With HSE06, we obtain for Ge on Y's site next to interstitial O in cubic Y2O3 [Ia-3] (charge 0, spin 1/2, on the Y site with 6 O at a mean 2.28 Å, about C1 symmetry, nucleus: Y with 7 O at 2.18 to 2.61 Å, 2.18 Å from the atom with the most spin) (remark: this charge is never the stable one) an atomic spin population (Voronoi partitioning) of -0.008 electrons, an integrated s spin density inside the atomic PAW sphere of -0.001 electrons, a p-orbital spin population in the atom's PAW sphere of -0.003 electrons and a d-projected spin magnetization within the atom's PAW sphere of -0.010 electrons.